Simulation summary

According to ωB97M-V/SMD//B3LYP-D4, the aqueous reaction of HF with Si(NH2)2(OH)–NHSiH3 (a molecular model of silicon nitride) to cleave the Si–N linkage (explicit solvation by 2 further H2O, 1 mol dm⁻³ etchant, by an associative mechanism) (remark: this method missed its lab check) has an E_el(INT3, adduct) − E_el(separated reactants) of -118.1 kJ mol⁻¹, an electronic energy of the fourth transition state relative to the separated reactants (Si-F forms) of -75.8 kJ/mol, an electronic energy change from the separate reactants to the fourth intermediate (adduct) of -138.9 kJ mol⁻¹, a ΔE_TS5 for H transfer vs. separated reactants of -94.2 kJ mol⁻¹, an electronic energy of adduct intermediate I5 measured from the separated-reactant limit of -94.7 kJ mol⁻¹ and an electronic energy of the sixth transition state relative to the separated reactants (H transfer) of -88.2 kJ/mol.